Calculated properties

r2SCAN+rVV10 predicts that a free-standing (110) slab of tetragonal (P42/nmc) HfO<sub>2</sub> with 6 cation layers (indexed with a = 3.6 Å, b = 3.6 Å, c = 5.2 Å, coverage of 2 NH<sub>3</sub> per 26 Å² on each surface) (remark: not checked against measurements; the lowest empty level may be a vacuum state; the film left that phase as it relaxed, and what it became depends on the search; the phase may yet survive in DFT; sensitive to the arrangement of H; the k-mesh can miss a band edge) has an electron affinity (mean of both faces) of 0.54 eV and a computed band gap (counting any surface states) of 3.32 eV.
one-shot HSE06 on r2SCAN+rVV10 orbitals and geometries predicts that a vacuum-separated Hf<sub>0.5</sub>Zr<sub>0.5</sub>O<sub>2</sub> (100) slab containing 6 cation planes and constructed from the antipolar orthorhombic structure (space group Pbca) (Miller indices referred to a 10.0 × 5.2 × 5.1 Å cell, alternating Hf and Zr planes, 4 H<sub>2</sub>O adsorbed per 27 Å² cell on each surface) (remark: not checked against measurements; some molecules are loosely bound and turn easily; sensitive to the arrangement of H; the k-mesh can miss a band edge) has an electron affinity (from the bulk band edge, mean of both faces) of 2.99 eV.
r2SCAN+rVV10 gives a free-standing (-111) slab of monoclinic (P21/c) ZrO<sub>2</sub> with 3 cation layers (4 × (O → 2 F) per face per cell, cell area 44 Å²) (remark: not checked against measurements; the k-mesh can miss a band edge) an electron affinity (from the bulk band edge, mean of both faces) of 5.54 eV.